Simulation summary

a-In–Ga–Zn–O with cation ratio In:Ga:Zn = 3:1:1, In atom (bonded to 5 O; 3.39 Å from the defect) at interstitial H (charge -1; as H on metal; nearest metals Ga at 1.8 Å, In at 1.9 Å, Zn at 3.0 Å, In at 3.4 Å and In at 3.4 Å) / HSE06 on r²SCAN geometries (remark: such values missed their lab check, which had only other elements; a learned potential made the glass; usually not the lowest form at this charge) / QCC C_Q for In-115 234 MHz
amorphous In-Ga oxide (In:Ga = 2:1), In atom (bonded to 5 O and 1 H; to 5 O without the defect; 1.88 Å from the defect) at an O vacancy holding two H (charge 0; as two H on metals; the missing O was bonded to 1 In and 2 Ga; nearest metals Ga at 2.0 Å, Ga at 2.1 Å, In at 2.4 Å, In at 2.9 Å and Ga at 3.6 Å) / LAK on r²SCAN geometries (remark: such values missed their lab check, which had only other elements; a learned potential made the glass; the sign means little, as η is near 1) / QCC C_Q for In-115 193 MHz
amorphous In-Ga-Zn oxide (In:Ga:Zn = 3:2:1), In atom (bonded to 6 O at 2.11 to 2.24 Å), defect-free, quenched sample 8 / r2SCAN (remark: such values missed their lab check, which had only other elements; a learned potential made the glass) / QCC C_Q for In-115 -96 MHz / EFG asymmetry parameter η 0.45
amorphous In-Zn-O with In:Zn = 1:1, In atom (bonded to 5 O; 3.03 Å from the defect) at interstitial H (charge -1; as a hydroxyl; nearest metals Zn at 2.5 Å, Zn at 2.7 Å, In at 2.8 Å, In at 2.8 Å and In at 3.0 Å) / r2SCAN (remark: such values missed their lab check, which had only other elements; a learned potential made the glass; it may ionize in a larger cell; metals trap two of the electrons, and in HSE06 such forms are almost never as stable as charge +1; the sign means little, as η is near 1) / QCC C_Q for In-115 -164 MHz / EFG asymmetry parameter η 0.99
amorphous In-Zn-O with In:Zn = 2:1, In atom (bonded to 5 O and 1 H; to 6 O without the defect; 2.27 Å from the defect) at an O vacancy holding one H (charge +1; as H on metal; the missing O was bonded to 4 In; nearest metals In at 1.9 Å, In at 2.4 Å, In at 2.4 Å, In at 2.8 Å and Zn at 3.5 Å) / r2SCAN (remark: such values missed their lab check, which had only other elements; a learned potential made the glass) / QCC C_Q for In-115 266 MHz / EFG asymmetry parameter η 0.54
a-In–Ga–Zn–O with cation ratio In:Ga:Zn = 5:1:3, In atom (with a share of the trapped electrons; neighbours O at 2.12, 2.18, 2.30 and 2.52 Å; nearest metal Zn at 3.11 Å; 3.77 Å from the defect) at interstitial H (charge -1; as a hydroxyl; nearest metals Zn at 2.5 Å, Zn at 2.8 Å, In at 2.8 Å, In at 2.8 Å and Zn at 2.8 Å) / LAK on r²SCAN geometries (remark: such values missed their lab check, which had only other elements; a learned potential made the glass; it may ionize in a larger cell; metals trap two of the electrons, and in HSE06 such forms are almost never as stable as charge +1; includes a lasting rearrangement of the glass; the sign means little, as η is near 1) / QCC C_Q for In-115 -200 MHz / EFG asymmetry parameter η 0.84
amorphous In-Ga-Zn oxide (In:Ga:Zn = 5:1:6), In atom (bonded to 5 O; 3.18 Å from the defect) at an O vacancy holding one H (charge -1; as H on metal; the missing O was bonded to 3 In and 1 Zn; nearest metals Zn at 1.7 Å, In at 1.9 Å, In at 2.7 Å, Zn at 3.1 Å and In at 3.2 Å) / HSE06 on r²SCAN geometries (remark: such values missed their lab check, which had only other elements; a learned potential made the glass; metals trap two of the electrons, and in HSE06 such forms are almost never as stable as charge +1) / QCC C_Q for In-115 -199 MHz
amorphous In-Ga-Zn oxide (In:Ga:Zn = 2:1:1), In atom (bonded to 6 O; 2.50 Å from the defect) at interstitial H (charge -1; as a hydroxyl; nearest metals Ga at 2.4 Å, In at 2.5 Å, Ga at 2.7 Å, Zn at 2.7 Å and In at 2.7 Å) / r2SCAN (remark: such values missed their lab check, which had only other elements; a learned potential made the glass; metals trap two of the electrons, and in HSE06 such forms are almost never as stable as charge +1; includes a lasting rearrangement of the glass) / QCC C_Q for In-115 -75 MHz / EFG asymmetry parameter η 0.71
amorphous In-Zn oxide (In:Zn = 1:2), In atom (bonded to 5 O; 3.38 Å from the defect) at an O vacancy with one H 2.5 Å away (charge -1; as H on metal; the missing O was bonded to 1 In and 3 Zn; the metals nearest to the vacant site are In at 1.6 Å, Zn at 1.8 Å, Zn at 1.8 Å, Zn at 2.1 Å and In at 3.4 Å) / HSE06 on r²SCAN geometries (remark: such values missed their lab check, which had only other elements; a learned potential made the glass; it may ionize in a larger cell; metals trap two of the electrons, and in HSE06 such forms are almost never as stable as charge +1) / QCC C_Q for In-115 -280 MHz
amorphous In-Ga-O with In:Ga = 1:1, In atom (bonded to 5 O; 3.27 Å from the defect) at interstitial H (charge -1; as H on metal; nearest metals Ga at 1.5 Å, Ga at 1.7 Å, Ga at 2.9 Å, In at 3.0 Å and In at 3.3 Å) / r2SCAN (remark: such values missed their lab check, which had only other elements; a learned potential made the glass; usually not the lowest form at this charge; the sign means little, as η is near 1) / QCC C_Q for In-115 -199 MHz / EFG asymmetry parameter η 0.94
amorphous In-Ga-O with In:Ga = 1:5, In atom (with a share of the trapped electrons; neighbours O at 2.14, 2.20 and 2.22 Å; nearest metal Ga at 2.70 Å; 2.21 Å from the defect) at an O vacancy holding one H (charge -1; as H on metal; the missing O was bonded to 1 In and 2 Ga; nearest metals Ga at 1.6 Å, Ga at 2.0 Å, In at 2.2 Å, Ga at 3.3 Å and Ga at 3.3 Å) / r2SCAN (remark: such values missed their lab check, which had only other elements; a learned potential made the glass; metals trap two of the electrons, and in HSE06 such forms are almost never as stable as charge +1) / QCC C_Q for In-115 -373 MHz / EFG asymmetry parameter η 0.35
amorphous In-Ga-Zn oxide (In:Ga:Zn = 4:1:1), In atom (bonded to 6 O at 2.12 to 2.28 Å) (the higher in coupling of 2 such), defect-free, quenched sample 6 / HSE06 on r²SCAN geometries (remark: such values missed their lab check, which had only other elements; a learned potential made the glass) / QCC C_Q for In-115 179 MHz